Calculated properties

DFT (LDA) predicts that Mo2NaO4 (Fd-3m) (remark: not the ground state) has a net magnetic moment μ of 0.36 μB/atom.
DFT-PBE predicts that MnFe7 (P2/m) (+3% biaxial strain in the (001) plane) has a near-Fermi-level density of states (DOS, window half-width ≈ 0.2 eV) of 0.923 states/eV per atom, a spin polarisation in the vicinity of the Fermi level of 38.76 %, a largest local spin magnetic moment μ_spin of 2.409 μ_B and a mean in-plane normal stress in the tension-positive convention of 9.210 GPa.
HSE06+D3(BJ) gives Cl3CuNa2 (P-3m1) a theoretical Eg of 3.66 eV.
HSE06@PBE predicts that Ge3N8Zr3 (Imm2) (+2% strain along [001], no Poisson relaxation) has a theoretical Eg of 1.70 eV.
PET-MAD-S 1.6 (machine-learned potential) gives NbSe8Ta2W (P-1) (remark: without LO-TO splitting) a highest phonon wavenumber at q = 0 (without LO–TO splitting) of 261 1/cm.
PET-OMat-S (machine-learned potential) gives CoCuInAl (P4mm) an E_form of -0.14 eV atom⁻¹.
PET-OMat-S (machine-learned potential) predicts that Ag2AsLi2Sb3Sn2 (Fmm2) (-0.8% (100) biaxial strain) has a strain-induced change in total energy of 0.679 meV per atom and a mean in-plane normal stress in the tension-positive convention of -0.492 GPa.
DFT (LDA) gives CdHgSSe (P3m1) (+2% biaxial strain in the (0001) plane) a wavenumber of the lowest-lying optical phonon at the Brillouin zone centre (negative if imaginary) of 29.05 1/cm.